[r2SCAN+rVV10] Rb2CuSbCl6 [Fm-3m]: hole effective mass in the heaviest direction = 0.43 mₑ, vertical energy spacing from the valence band edge to the next band below = 0.67 eV, minimum energy separation to the next conduction band for states near the CBM = 1.96 eV, minimum splitting between the top two valence bands near the VBM = 0.57 eV, heaviest directional mass among electrons and holes = 0.43 mₑ, max(m*_DOS,e, m*_DOS,h) = 1.14 mₑ
[r2SCAN+rVV10] YScAu2Sn2 [P-4m2]: hole effective mass in the heaviest direction = 0.47 mₑ, vertical energy spacing from the valence band edge to the next band below = 0.00 eV, minimum energy separation to the next conduction band for states near the CBM = 0.00 eV, minimum splitting between the top two valence bands near the VBM = 0.00 eV, heavier-carrier mean m* = 0.45 mₑ, contrast between electron and hole directions = 1.5
[r2SCAN] titanite-type CaGe2O5 [C2/c]: hole effective mass in the heaviest direction = 7.47 mₑ, vertical energy spacing from the valence band edge to the next band below = 0.33 eV, minimum energy separation to the next conduction band for states near the CBM = 2.46 eV, minimum splitting between the top two valence bands near the VBM = 0.13 eV, energy separation between the CBM and the opposite-spin conduction band edge = 0.00 eV, depth of the highest opposite-spin valence state below the valence band maximum = 0.00 eV
[r2SCAN+rVV10] K2BaSnTe4 [I-42m]: hole effective mass in the heaviest direction = 4.12 mₑ, vertical energy spacing from the valence band edge to the next band below = 0.25 eV, minimum energy separation to the next conduction band for states near the CBM = 1.57 eV, minimum splitting between the top two valence bands near the VBM = 0.17 eV, energy separation between the CBM and the opposite-spin conduction band edge = 0.00 eV, depth of the highest opposite-spin valence state below the valence band maximum = 0.00 eV
[r2SCAN] HgPSeS2 [P-1]: hole effective mass in the heaviest direction = 3.37 mₑ, vertical energy spacing from the valence band edge to the next band below = 0.51 eV, minimum energy separation to the next conduction band for states near the CBM = 0.66 eV, minimum splitting between the top two valence bands near the VBM = 0.34 eV
[r2SCAN] Cs2InCrI6 [Fm-3m]: hole effective mass in the heaviest direction = 0.55 mₑ, valence-band DOS effective mass = 0.53 mₑ, vertical energy spacing from the valence band edge to the next band below = 0.79 eV, minimum splitting between the top two valence bands near the VBM = 0.67 eV
[r2SCAN+rVV10] Na3AgS2 [Ibam]: hole effective mass in the heaviest direction = 1.62 mₑ, vertical energy spacing from the valence band edge to the next band below = 0.21 eV, minimum energy separation to the next conduction band for states near the CBM = 0.65 eV, minimum splitting between the top two valence bands near the VBM = 0.04 eV
[r2SCAN+rVV10] HgCdGeSe4 [I-4]: hole effective mass in the heaviest direction = 0.72 mₑ, vertical energy spacing from the valence band edge to the next band below = 0.00 eV, minimum energy separation to the next conduction band for states near the CBM = 1.92 eV, minimum splitting between the top two valence bands near the VBM = 0.00 eV, heaviest directional mass among electrons and holes = 0.72 mₑ
[r2SCAN] Sr2AlSbO6 [Fm-3m]: hole effective mass in the heaviest direction = 1.71 mₑ, vertical energy spacing from the valence band edge to the next band below = 0.00 eV, minimum energy separation to the next conduction band for states near the CBM = 2.90 eV, minimum splitting between the top two valence bands near the VBM = 0.00 eV
[r2SCAN+rVV10] CoTeCl [C2/m]: hole effective mass in the heaviest direction = 7.76 mₑ, vertical energy spacing from the valence band edge to the next band below = 0.42 eV, minimum energy separation to the next conduction band for states near the CBM = 0.23 eV, minimum splitting between the top two valence bands near the VBM = 0.19 eV, conduction-band effective mass in the lightest intralayer direction = 0.56 mₑ, conduction-band effective mass ratio in the layer plane (heaviest to lightest direction) = 1.6
[r2SCAN] Li6Ca2CdO6 [R-3]: hole effective mass in the heaviest direction = 8.90 mₑ, vertical energy spacing from the valence band edge to the next band below = 0.10 eV, minimum energy separation to the next conduction band for states near the CBM = 2.58 eV, minimum splitting between the top two valence bands near the VBM = 0.00 eV
[r2SCAN+rVV10] BeThN2 [I-42d]: hole effective mass in the heaviest direction = 2.15 mₑ, vertical energy spacing from the valence band edge to the next band below = 0.30 eV, minimum energy separation to the next conduction band for states near the CBM = 0.73 eV, minimum splitting between the top two valence bands near the VBM = 0.23 eV, energy separation between the CBM and the opposite-spin conduction band edge = 0.00 eV, depth of the highest opposite-spin valence state below the valence band maximum = 0.00 eV
[r2SCAN+rVV10] LiYCu4Te4 [P2/m]: hole effective mass in the heaviest direction = 1.51 mₑ, vertical energy spacing from the valence band edge to the next band below = 0.12 eV, minimum energy separation to the next conduction band for states near the CBM = 1.08 eV, minimum splitting between the top two valence bands near the VBM = 0.05 eV, limited electron density-of-states effective mass = 0.53 mₑ
[r2SCAN] Ba2ThMn2As4 [R-3m]: hole effective mass in the heaviest direction = 17.45 mₑ, vertical energy spacing from the valence band edge to the next band below = 0.00 eV, minimum energy separation to the next conduction band for states near the CBM = 0.43 eV, minimum splitting between the top two valence bands near the VBM = 0.00 eV
[r2SCAN+rVV10] indium telluride chloride [Pnnm]: hole effective mass in the heaviest direction = 1.42 mₑ, vertical energy spacing from the valence band edge to the next band below = 0.02 eV, minimum energy separation to the next conduction band for states near the CBM = 0.36 eV, minimum splitting between the top two valence bands near the VBM = 0.00 eV, energy separation between the CBM and the opposite-spin conduction band edge = 0.00 eV, depth of the highest opposite-spin valence state below the valence band maximum = 0.00 eV
[r2SCAN] PbSnS2 [Pmc2_1]: hole effective mass in the heaviest direction = 2.22 mₑ, vertical energy spacing from the valence band edge to the next band below = 0.40 eV, minimum energy separation to the next conduction band for states near the CBM = 0.72 eV, minimum splitting between the top two valence bands near the VBM = 0.07 eV, average effective mass of the heavier carrier (r2SCAN) = 0.49 mₑ